Q: What does TASK give for an O vacancy near the interface of amorphous HfO2 on amorphous SiO2 (3.1 Å into the amorphous SiO2 from interface 1, at a site bonded to 2 Si) (remark: one site in one model; the same calculation in HSE06 missed its lab check)?
A: The (+2/0) charge transition level above the VBM of amorphous HfO2 is 2.40 eV, the (0/-1) charge transition level above the VBM of amorphous HfO2 is 4.79 eV and the (-1/-2) charge transition level above the VBM of amorphous HfO2 is 5.30 eV.

Q: What does r2SCAN give for O-vacancy defect near the interface of an amorphous HfO2 film on amorphous Al2O3 (distance to interface 2 = 1.9 Å, in a-Al2O3, nearest neighbors 3 × Al, 1 × Hf) (remark: one site in one model; a nearby site is lower; a lower state of another sort isn't counted; not converged with the cell's size; a lower structure may be missing; the same calculation in HSE06 missed its lab check)?
A: The (+2/0) charge transition level above the VBM of amorphous HfO2 is 3.02 eV.